Simulation summary

We ran PBE+D3(BJ) on monoclinic HfS2Se2Sn in P2/m, No. 10 (+1% biaxial strain in the (100) plane) and found that its d_max from Hf to its first coordination shell is 2.728 Å and its perpendicular strain ε⊥ along the (100) normal is -0.901 %.

When triclinic ordered Hf0.25Zr0.75O2 in P1, No. 1 (+3% uniaxial strain along [001]) is calculated with PBE, the d_max from Hf to its first coordination shell is 2.313 Å and the average transverse strain is -0.713 %.

When orthorhombic ordered Hf0.25Zr0.5Ti0.25O2 in Cmm2, No. 35 is calculated with PBE, the d_max from Hf to its first coordination shell is 2.108 Å.

We ran r2SCAN on orthorhombic CHf4N3 in Cmmm, No. 65 (+1% biaxial strain in the (100) plane) and found that its d_max from Hf to its first coordination shell is 2.326 Å and its perpendicular strain ε⊥ along the (100) normal is -0.588 %.

When HfTi5N6 in P2/m (-2.4% biaxial strain in the (001) plane) is calculated with PBEsol, the d_max from Hf to its first coordination shell is 2.161 Å and the perpendicular strain ε⊥ along the (001) normal is 1.836 %.

We ran r2SCAN on monoclinic Hf3N6TiZr2 in C2/m, No. 12 (+2.4% uniaxial strain along [001]) and found that its d_max from Hf to its first coordination shell is 2.316 Å and its average transverse strain is -0.609 %.

When orthorhombic ordered Hf0.5Ti0.5GeSi in F222, No. 22 (-2.4% biaxial strain in the (001) plane) is calculated with PBE, the d_max from Hf to its first coordination shell is 2.850 Å and the perpendicular strain ε⊥ along the (001) normal is 0.916 %.

When monoclinic C5HfTa4 in C2/m, No. 12 (-2.4% uniaxial strain along [010]) is calculated with PBEsol, the d_max from Hf to its first coordination shell is 2.262 Å and the average transverse strain is 0.588 %.

When orthorhombic Hf2N4NbZr in Cmmm, No. 65 (+1.2% uniaxial strain along [010]) is calculated with PBEsol, the d_max from Hf to its first coordination shell is 2.268 Å and the average transverse strain is -0.179 %.

We ran LDA on orthorhombic Hf2Ti7 in Amm2, No. 38 (+2% uniaxial strain along [100]) and found that its d_max from Hf to its first coordination shell is 3.071 Å and its average transverse strain is -0.420 %.

When monoclinic ordered Hf0.5Ti0.5O2 in C2/m, No. 12 (+1.5% uniaxial strain along [010]) is calculated with PBEsol, the d_max from Hf to its first coordination shell is 2.126 Å and the average transverse strain is -0.504 %.

When HfZrN2 in Pmmn (+2% biaxial strain in the (001) plane) is calculated with r2SCAN, the d_max from Hf to its first coordination shell is 2.294 Å and the perpendicular strain ε⊥ along the (001) normal is -1.030 %.

When orthorhombic ordered Hf0.75Zr0.25N in Imm2, No. 44 (-2% uniaxial strain along [010]) is calculated with r2SCAN, the d_max from Hf to its first coordination shell is 2.263 Å and the average transverse strain is 0.366 %.

We ran PBEsol on monoclinic ordered Hf0.25Ti0.75Si in Pm, No. 6 (-3% uniaxial strain along [100]) and found that its d_max from Hf to its first coordination shell is 2.801 Å and its average transverse strain is 0.747 %.

We ran r2SCAN on HfNb3N4 in Imm2 (+3% biaxial strain in the (100) plane) and found that its d_max from Hf to its first coordination shell is 2.297 Å and its perpendicular strain ε⊥ along the (100) normal is -1.697 %.

When orthorhombic ordered Hf0.5Zr0.5O2 in Cmmm, No. 65 (+0.5% biaxial strain in the (001) plane) is calculated with PBE, the d_max from Hf to its first coordination shell is 2.106 Å and the perpendicular strain ε⊥ along the (001) normal is -0.307 %.

When HfZr2NbO8 in Pmm2 (-1.5% uniaxial strain along [100]) is calculated with PBEsol, the d_max from Hf to its first coordination shell is 2.064 Å and the average transverse strain is 0.515 %.

We ran PBE on monoclinic CHfN5Ti5 in Cm, No. 8 (-1% uniaxial strain along [100]) and found that its d_max from Hf to its first coordination shell is 2.200 Å and its average transverse strain is 0.186 %.

When orthorhombic Hf2O6RbSc in Amm2, No. 38 (at 5 GPa) is calculated with r2SCAN, the d_max from Hf to its first coordination shell is 2.136 Å and the dilatation ΔV/V is -3.095 %.

We ran PBE on orthorhombic ordered Hf0.5Zr0.5 in Cmmm, No. 65 (at 3 GPa) and found that its d_max from Hf to its first coordination shell is 3.174 Å and its dilatation ΔV/V is -2.941 %.

We ran PBE on orthorhombic Hf4Si5Ti4 in Cmmm, No. 65 (-1.5% biaxial strain in the (001) plane) and found that its d_max from Hf to its first coordination shell is 3.260 Å and its perpendicular strain ε⊥ along the (001) normal is 1.464 %.

When monoclinic ordered Co2Hf0.5Zr0.5Si2 in C2/m, No. 12 (-2.4% biaxial strain in the (001) plane) is calculated with PBEsol, the d_max from Hf to its first coordination shell is 3.072 Å and the perpendicular strain ε⊥ along the (001) normal is 2.004 %.

When orthorhombic ordered SrHf0.5Ti0.5O3 in Pmm2, No. 25 (-1.5% biaxial strain in the (100) plane) is calculated with PBEsol, the d_max from Hf to its first coordination shell is 2.034 Å and the perpendicular strain ε⊥ along the (100) normal is 0.815 %.

When orthorhombic HfNbSi4Ti2 in Pmmm, No. 47 (-0.75% biaxial strain in the (100) plane) is calculated with PBEsol, the d_max from Hf to its first coordination shell is 2.945 Å and the perpendicular strain ε⊥ along the (100) normal is 0.736 %.

When orthorhombic Hf2NbO8Ti in Pmmm, No. 47 (+2.4% biaxial strain in the (100) plane) is calculated with PBEsol, the d_max from Hf to its first coordination shell is 2.103 Å and the perpendicular strain ε⊥ along the (100) normal is -1.633 %.

When WHfSi2O8 in Imm2 is calculated with r2SCAN, the d_max from Hf to its first coordination shell is 2.196 Å.

We ran PBE on monoclinic CHf5N4 in C2/m, No. 12 (-1.5% uniaxial strain along [010]) and found that its d_max from Hf to its first coordination shell is 2.313 Å and its average transverse strain is 0.378 %.

We ran PBE+D3(BJ) on monoclinic ordered HfS0.5Se0.5Te in Cm, No. 8 (-2% biaxial strain in the (100) plane) and found that its d_max from Hf to its first coordination shell is 2.873 Å and its perpendicular strain ε⊥ along the (100) normal is 0.891 %.

When monoclinic CHf6N5 in C2/m, No. 12 (-1.6% uniaxial strain along [100]) is calculated with r2SCAN, the d_max from Hf to its first coordination shell is 2.292 Å and the average transverse strain is 0.308 %.

We ran PBEsol on Hf3NbO8 in Amm2 and found that its d_max from Hf to its first coordination shell is 2.379 Å.

We ran PBE on orthorhombic HfO4W in Pmn21, No. 31 (-1.2% biaxial strain in the (001) plane) and found that its d_max from Hf to its first coordination shell is 2.128 Å and its perpendicular strain ε⊥ along the (001) normal is 1.536 %.

When orthorhombic ordered Hf0.75Zr0.25C in Cmmm, No. 65 (+1.5% uniaxial strain along [100]) is calculated with PBEsol, the d_max from Hf to its first coordination shell is 2.324 Å and the average transverse strain is -0.315 %.